Simulation summary

ordered Na0.8Li0.2I (R-3m, no. 166), -1% (11-20) biaxial strain; hybrid DFT (HSE06); calculated energy band gap 4.7 eV
GeSi3 (P3m1), on the lattice of SnSi3; MS-PBEl; calculated energy band gap 0.8 eV
InPd4 (Imma, no. 74), with the lattice vectors of Au4In; hybrid DFT (HSE06); calculated energy band gap 0.0 eV
Hf8Ni4As3P (Cm); PBEsol+DMFT; calculated energy band gap 0.0 eV
CsKGe2As2 (P3m1); MVS; calculated energy band gap 0.9 eV
Cl2FLa (P6_3/mmc, no. 194), -1.6% (0001) biaxial strain; LDA (VWN); calculated energy band gap 4.2 eV
Ge2W (I4/mmm, no. 139), (001)-plane biaxial strain: +3.6%, cell clamped out of plane; hybrid DFT (HSE06); calculated energy band gap 0.0 eV
S8SnVW2 (Imm2, no. 44), -0.75% (010) biaxial strain; r2SCAN+rVV10; calculated energy band gap 0.0 eV
ordered GaTe0.5S0.5 (P-6m2, no. 187), P3m1 ordered phase, 0% dissimilar pairs; B3PW91; calculated energy band gap 1.7 eV
Ta6MoW4Ir (Imm2); HISS; calculated energy band gap 0.0 eV
In3Ni4Pd3 (P2/m, no. 10), with the lattice vectors of Ni4Cu3In3; HISS; calculated energy band gap 0.0 eV
Co4Ni3Pt (Pmm2, no. 25), -2% (010) biaxial strain; hybrid DFT (HSE06); calculated energy band gap 0.0 eV
C6H11NO2 (P-1, no. 2); HSE06+D3(BJ); calculated energy band gap 6.6 eV
GaPt3Y4 (Pmm2, no. 25), +1% (001) biaxial strain; HISS+SOC; calculated energy band gap 0.0 eV
BeHg3S4 (P-43m), at 1 GPa; hybrid DFT (HSE06); calculated energy band gap 1.4 eV
WPtGe (Pnma); SCAN+rVV10; calculated energy band gap 0.0 eV
HgSnS (Cmcm); hybrid DFT (HSE06); calculated energy band gap 0.0 eV
P4PdSi3 (I-42m, no. 121); hybrid DFT (HSE06); calculated energy band gap 0.9 eV
ordered Zr0.5Ti0.5AsSe (C2/m, no. 12); MS-B86bl; calculated energy band gap 0.0 eV
FeSb2Y6 (P-62m, no. 189); HSE12; calculated energy band gap 0.0 eV
SrCaFeN2 (C2/m), -2.25% uniaxial strain along [100]; PBEsol0; calculated energy band gap 2.8 eV
Hf2NPd (Cmcm, no. 63), +1% strain applied along the [100] axis; HSE12s; calculated energy band gap 0.0 eV
SnGe3S2TeSe (Cm); DFT (r2SCAN); calculated energy band gap 0.2 eV
C4H9Cl2F3O3PSeSb (P2_1/c, no. 14); r2SCAN+D3(BJ)-ATM; calculated energy band gap 3.8 eV
Pb3Se5Sn2 (I4/mmm, no. 139), (001)-plane biaxial strain: +1%, cell clamped out of plane; hybrid DFT (HSE06); calculated energy band gap 0.2 eV
AlCLu (Cmcm, no. 63), with the lattice vectors of YAlC; HISS; calculated energy band gap 0.0 eV
ordered cubic perovskite InNbO6Pb2; DD-r2SCANH; calculated energy band gap 4.0 eV
ordered Ga0.5Al0.5Se (P-6m2, no. 187), with the lattice vectors of GaAlTe2; r2SCAN+D3(BJ); calculated energy band gap 0.5 eV
CeInZn (P6_3/mmc, no. 194); HISS; calculated energy band gap 0.0 eV
H2Mn (I4/mmm, no. 139); hybrid DFT (HSE06) (remark: not the ground state); calculated energy band gap 0.0 eV
NdS3 (Cmcm, no. 63); HSE06+D3(BJ); calculated energy band gap 0.0 eV
Hf3PtS4Te4 (P2/m), +3% biaxial strain in the (100) plane; MVS; calculated energy band gap 0.0 eV